First-principles data

formula; space group; system; method; result
GaAl2Fe3; P-3m1; -; PBEsol+DMFT; "maximum long-time d-shell magnetic moment in the paramagnetic phase 0.645 μB; maximum instantaneous local moment of a d shell 1.768 μB; ratio of the quasiparticle effective mass to the band mass 1.745"
Pt3CoFe2; Cmmm; -; PBEsol+DMFT; "maximum long-time d-shell magnetic moment in the paramagnetic phase 2.746 μB; maximum instantaneous local moment of a d shell 2.927 μB"
NiAu6V; P4/mmm; -; PBEsol+DMFT; "maximum long-time d-shell magnetic moment in the paramagnetic phase 3.300 μB; maximum instantaneous local moment of a d shell 3.463 μB"
Heusler Co2MnGa; Fm-3m; +1.2% biaxial strain in the (001) plane; PBEsol+DMFT; "maximum long-time d-shell magnetic moment in the paramagnetic phase 3.243 μB; maximum instantaneous local moment of a d shell 3.464 μB"
CaCo2As2; I4/mmm; -; PBEsol+DMFT; "maximum long-time d-shell magnetic moment in the paramagnetic phase 0.391 μB; maximum instantaneous local moment of a d shell 1.409 μB; ratio of the quasiparticle effective mass to the band mass 1.702"
Mn2Gd2O7; C2/m; on the lattice of Gd2Ti2O7; PBEsol+DMFT; "maximum long-time d-shell magnetic moment in the paramagnetic phase 2.841 μB; maximum instantaneous local moment of a d shell 3.119 μB"
PdNi2InSb; P3m1; +3% biaxial strain in the (0001) plane, other dimensions held; PBEsol+DMFT; "maximum long-time d-shell magnetic moment in the paramagnetic phase 0.117 μB; maximum instantaneous local moment of a d shell 0.996 μB; ratio of the quasiparticle effective mass to the band mass 1.360"
Ga6Os6Mn; Immm; -; PBEsol+DMFT; "maximum long-time d-shell magnetic moment in the paramagnetic phase 3.950 μB; maximum instantaneous local moment of a d shell 4.025 μB"
Ni6MnFe5; Immm; -; PBEsol+DMFT; "maximum long-time d-shell magnetic moment in the paramagnetic phase 3.008 μB; maximum instantaneous local moment of a d shell 3.315 μB"
ZrNbSi2As2; P4mm; -; PBEsol+DMFT; "maximum long-time d-shell magnetic moment in the paramagnetic phase 0.080 μB; maximum instantaneous local moment of a d shell 1.708 μB; ratio of the quasiparticle effective mass to the band mass 1.027"
FeLa; Cmcm; on the lattice of LaPd; PBEsol+DMFT; "maximum long-time d-shell magnetic moment in the paramagnetic phase 1.934 μB; maximum instantaneous local moment of a d shell 2.442 μB; ratio of the quasiparticle effective mass to the band mass 3.772"
Ru4Fe3Si; I4/mmm; -; PBEsol+DMFT; "maximum long-time d-shell magnetic moment in the paramagnetic phase 2.497 μB; maximum instantaneous local moment of a d shell 2.756 μB"
Al3PtTi2; Cmmm; +4.5% shear strain between [100] and [010]; PBEsol+DMFT; "maximum long-time d-shell magnetic moment in the paramagnetic phase 0.275 μB; maximum instantaneous local moment of a d shell 1.650 μB; ratio of the quasiparticle effective mass to the band mass 1.250"
VZrHfS6; P312; -; PBEsol+DMFT; "maximum long-time d-shell magnetic moment in the paramagnetic phase 1.051 μB; maximum instantaneous local moment of a d shell 1.907 μB; ratio of the quasiparticle effective mass to the band mass 1.949"
AlMn3Ta2; P4/mmm; -3.6% biaxial strain in the (110) plane; PBEsol+DMFT; "maximum long-time d-shell magnetic moment in the paramagnetic phase 0.648 μB; maximum instantaneous local moment of a d shell 1.951 μB; ratio of the quasiparticle effective mass to the band mass 1.604"
AlCo2; P6_3/mmc; on the lattice of Pd2Al; PBEsol+DMFT; "maximum long-time d-shell magnetic moment in the paramagnetic phase 1.342 μB; maximum instantaneous local moment of a d shell 1.770 μB; ratio of the quasiparticle effective mass to the band mass 3.846"
InCuFe2S4; I-42m; on the lattice of InCuFe2Se4; PBEsol+DMFT; "maximum long-time d-shell magnetic moment in the paramagnetic phase 3.337 μB; maximum instantaneous local moment of a d shell 3.409 μB"
Rh2LaO6; P-31m; +2.4% biaxial strain in the (10-10) plane, other dimensions held; PBEsol+DMFT; "maximum long-time d-shell magnetic moment in the paramagnetic phase 0.626 μB; maximum instantaneous local moment of a d shell 1.516 μB; ratio of the quasiparticle effective mass to the band mass 1.540"
SnNiLuLi; F-43m; -; PBEsol+DMFT; "maximum long-time d-shell magnetic moment in the paramagnetic phase 0.000 μB; maximum instantaneous local moment of a d shell 0.980 μB"
Al4CuCoW2; R-3m; -; PBEsol+DMFT; "maximum long-time d-shell magnetic moment in the paramagnetic phase 0.099 μB; maximum instantaneous local moment of a d shell 1.348 μB; ratio of the quasiparticle effective mass to the band mass 1.058"
GaCo4Pt4; I4/mmm; -; PBEsol+DMFT; "maximum long-time d-shell magnetic moment in the paramagnetic phase 1.276 μB; maximum instantaneous local moment of a d shell 1.782 μB; ratio of the quasiparticle effective mass to the band mass 3.222"
AlAu2Ti; P4/mmm; -; PBEsol+DMFT; "maximum long-time d-shell magnetic moment in the paramagnetic phase 0.570 μB; maximum instantaneous local moment of a d shell 1.720 μB; ratio of the quasiparticle effective mass to the band mass 1.489"
V5MnFe4; P4/mmm; -; PBEsol+DMFT; "maximum long-time d-shell magnetic moment in the paramagnetic phase 0.760 μB; maximum instantaneous local moment of a d shell 1.879 μB; ratio of the quasiparticle effective mass to the band mass 1.807"
TiFe2Ga; Fm-3m; -0.75% biaxial strain in the (001) plane; PBEsol+DMFT; "maximum long-time d-shell magnetic moment in the paramagnetic phase 0.751 μB; maximum instantaneous local moment of a d shell 1.899 μB; ratio of the quasiparticle effective mass to the band mass 1.911"
RuSrTeO6; P312; -; PBEsol+DMFT; "maximum long-time d-shell magnetic moment in the paramagnetic phase 1.726 μB; maximum instantaneous local moment of a d shell 2.076 μB"
CuNi2Pt4Co; P4mm; -; PBEsol+DMFT; "maximum long-time d-shell magnetic moment in the paramagnetic phase 1.272 μB; maximum instantaneous local moment of a d shell 1.772 μB; ratio of the quasiparticle effective mass to the band mass 1.973"
CuCo3LuC; P6/mmm; on the lattice of LaCo3CuC; PBEsol+DMFT; "maximum long-time d-shell magnetic moment in the paramagnetic phase 0.271 μB; maximum instantaneous local moment of a d shell 1.454 μB; ratio of the quasiparticle effective mass to the band mass 1.526"
VPrOSe2; C2/m; -1.5% biaxial strain in the (001) plane; PBEsol+DMFT; "maximum long-time d-shell magnetic moment in the paramagnetic phase 2.127 μB; maximum instantaneous local moment of a d shell 2.515 μB"
Lu3CuO6; P-1; -1.5% uniaxial strain along [010]; PBEsol+DMFT; "maximum long-time d-shell magnetic moment in the paramagnetic phase 0.000 μB; maximum instantaneous local moment of a d shell 0.813 μB"
CrMnPt6; P4/mmm; -2% biaxial strain in the (110) plane; PBEsol+DMFT; "maximum long-time d-shell magnetic moment in the paramagnetic phase 3.930 μB; maximum instantaneous local moment of a d shell 4.039 μB"
GaAlNi10As2; I4/mmm; -; PBEsol+DMFT; "maximum long-time d-shell magnetic moment in the paramagnetic phase 0.047 μB; maximum instantaneous local moment of a d shell 0.994 μB; ratio of the quasiparticle effective mass to the band mass 1.357"
NbTe4; P4/mcc; +0.75% biaxial strain in the (100) plane; PBEsol+DMFT; "maximum long-time d-shell magnetic moment in the paramagnetic phase 0.101 μB; maximum instantaneous local moment of a d shell 1.744 μB; ratio of the quasiparticle effective mass to the band mass 1.062"